DFT results

Ca2Ge2Bi [P4/mbm] | r2SCAN+rVV10 | N_3d(EF) of Ca in states/(eV·Ca atom): 0.13 | N_4s(EF) of Ge in states/(eV·Ge atom): 0.021 | N_4p(EF) of Ge in states/(eV·Ge atom): 0.22 | N_6s(EF) of Bi in states/(eV·Bi atom): 0.035 | N_6p(EF) of Bi in states/(eV·Bi atom): 0.17
Sc4AgGa2Al [R-3m] | r2SCAN | small-sphere absorption in water over the 400–700 nm range: 15 μm²/μm³ | small-sphere absorption in water over the 700–1350 nm range: 4.3 μm²/μm³
CsTlCoCl₆ [C2] | r2SCAN+U+rVV10 | nearest-neighbour bond length d(Co–Cl): 2.45 angstrom | nearest-neighbour bond length d(Tl–Cl): 2.60 angstrom | nearest-neighbour bond length d(Cs–Cl): 3.42 angstrom
Ta4Nb2In3C3 [C2/c] | r2SCAN | N_5d(EF) of Ta in states/(eV·Ta atom): 0.64 | N_4d(EF) of Nb in states/(eV·Nb atom): 0.81 | N_5s(EF) of In in states/(eV·In atom): 0.004 | N_5p(EF) of In in states/(eV·In atom): 0.12 | N_2p(EF) of C in states/(eV·C atom): 0.063
ordered Ba₂Mg₀.₅Zn₀.₅ [P4/mmm] | r2SCAN | saturation magnetization: 0.001 T | spin polarization ratio at the Fermi level: 12 %
LiMnP₄O₁₂ [P1] | r2SCAN+U | calculated energy gap: 1.77 eV
Sr₂AgSn [P4/mmm] | r2SCAN | ΔHf: -0.51 eV per atom
caesium guanidinate [Pnma] | r2SCAN+rVV10 | stiffness coefficient c44: 9.8 GPa | stiffness coefficient c55: 10.2 GPa | stiffness coefficient c66: 10.8 GPa